Task: estimate the DFT (PBEsol) result for AsSSb3Se3Te2 in Cm.
Answer: lattice parameter along the a axis 14.39 Å, lattice parameter b 3.971 Å and unit cell dimension c 9.637 Å

Task: estimate the DFT (PBE) result for In3Ni in C2/m.
Answer: lattice parameter along the a axis 5.900 Å, lattice parameter b 3.409 Å, unit cell dimension c 8.952 Å, ρ 7.627 g/cm^3, average nearest-neighbour interatomic distance 2.795 Å and average distance from In to its 3 nearest neighbors 2.847 Å

Task: estimate the DFT (PBEsol) result for CuS2Zn in P3m1.
Answer: lattice parameter along the a axis 3.675 Å, unit cell dimension c 6.188 Å, ρ 4.430 g/cm^3, average nearest-neighbour interatomic distance 2.265 Å and minimum atomic pair distance r_min 2.248 Å

Task: estimate the DFT (PBEsol) result for BrCl2CsPb perovskite in P4/mmm.
Answer: lattice parameter along the a axis 5.614 Å, unit cell dimension c 5.891 Å, ρ 4.390 g/cm^3, average nearest-neighbour interatomic distance 3.067 Å and average distance from Cl to its 2 nearest neighbors 2.807 Å

Task: estimate the DFT (PBE) result for the point defect F_O in Cu2O in Pn-3m (1 out of 8).
Answer: lattice parameter along the a axis 4.345 Å, ⟨dNN⟩ (dopant site, 4-fold coordination) 2.043 Å and relative variation of the volume per atom 3.266 %

Task: estimate the DFT (PBE) result for SiGe in R-3m.
Answer: lattice parameter along the a axis 3.966 Å, unit cell dimension c 19.45 Å, ρ 3.786 g/cm^3, average nearest-neighbour interatomic distance 2.420 Å and minimum interatomic distance excluding H atoms 2.408 Å

Task: estimate the DFT (PBE) result for Ga2PAs in P3m1.
Answer: lattice parameter along the a axis 3.964 Å and unit cell dimension c 6.535 Å

Q: What does DFT (PBEsol) give for the point defect Pt_Fe (site 2 of 3) in Co2Fe5Ni3 in P2/m (dopant: Pt, 10%)?
A: The lattice parameter along the a axis is 4.318 Å, the lattice parameter b is 2.495 Å, the unit cell dimension c is 10.32 Å, the ⟨dNN⟩ (dopant site, 12-fold coordination) is 2.519 Å and the relative variation of the volume per atom is 2.587 %.